Simulation summary

compound & symmetry & system & functional & formation energy [eV] \\
\hline
AuCu$_5$Ga$_2$ & I4/mmm & neutral Ga on the Cu site (next to 8 Cu and 4 Ga), 32-atom cell, from the pure elements & GGA-PBEsol & 0.0 \\